Within r2SCAN+rVV10, orthorhombic Hg2NbS2 [Cmc2_1, no. 36] is found to have a photon-energy span of the hyperbolic band of 0.31 eV, a C*ab of 7, a color coordinate L* of 68, a color coordinate a* of 7, a b* value of -2 and a lowest of the three principal plasma energies of 1.37 eV.
Within r²SCAN, Dy3CuSnSe7 [P63] is found to have a formation energy per atom of -1.5 eV/atom.
rhombohedral ThMgH6 [R-3m, no. 166] (temperature: 600, doping: 21) was studied in a relaxation time of 10 fs in r2SCAN with spin-orbit coupling, where its peak thermoelectric power factor (PF) for electrons at 600 K with a constant relaxation time of 10 fs equals 60.1 μW/(cm K²) and its power factor S²σ at optimal hole doping at 600 K for a relaxation time of 10 fs equals 88.2 μW/(cm K²).
trigonal NaMgNbO4 [P3, no. 143] was studied in r²SCAN, where its highest zone-centre vibrational wavenumber excluding the longitudinal-optical (LO) shift equals 905 1/cm, its scattering efficiency S of the strongest band at Raman shifts from 120 to 400 cm⁻¹ equals 189.5 10⁻⁹ per cm and steradian, its total Raman scattering efficiency in the 120–400 cm⁻¹ range (excluding LO modes) equals 1117.8 10⁻⁹ per cm and steradian and its integrated intensity of the strongest Raman peak between 120 and 400 cm⁻¹ relative to the whole spectrum equals 9 %.
hexagonal BaAuGe [P-6m2, no. 187] was studied in r²SCAN, where its e-ph-limited resistivity at 300 K, minimised over current direction equals 47.74 micro-ohm cm, its ρ_max/ρ_min over crystal directions equals 8.27, its phonon contribution to the resistivity at 77 K (Ziman formula, r2SCAN meta-GGA) equals 15.08 micro-ohm cm, its r2SCAN phonon-limited TCR at 300 K equals 0.34 % per K, its electron transport lifetime τtr at 300 K (Drude model, r2SCAN) equals 4.2 fs and its r2SCAN plasma frequency equals 4.15 eV.
Within optB86b-vdW, trigonal SbAsTe3 [P-3m1, no. 164] is found to have a volume per atom of 31 Å³ per atom.
Within r²SCAN, KAsH2 [C2] is found to have a computed bandgap of 2.6 eV.
cubic Ni2ZnGe [Fm-3m, no. 225] was studied in r²SCAN, where its D_calc equals 8.99 g/cm3, its formation energy ΔEcp relative to the most competing phases equals 49 meV/atom, its cohesive energy of the solid equals 3.87 eV/atom and its N(EF) equals 0.44 per eV per atom.
Within r2SCAN+rVV10, tetragonal Na2LiPO4 [I-42m, no. 121] is found to have a total magnetic moment per atom of 0.0 Bohr magnetons per atom.
tetragonal BaRh2B2 [I4/mmm, no. 139] was studied in r²SCAN, where its spin polarization P of the electric current (P < 0 for minority spin) equals 0.0 %.
rhombohedral WSi2As2P2 [R3m, no. 160] was studied in r2SCAN+rVV10, where its computed bandgap equals 0.3 eV.
monoclinic YScCl3 [C2/m, no. 12] (gap: HSE06, wavelength: 1550, thickness: 500) was studied in r2SCAN+rVV10 with independent particles and HSE06's gap, where absorption reaches 1 per μm (remark: by direct transitions alone, 0.02 eV above the indirect gap), where its absorption onset (α = 1 μm⁻¹) equals 1.27 eV.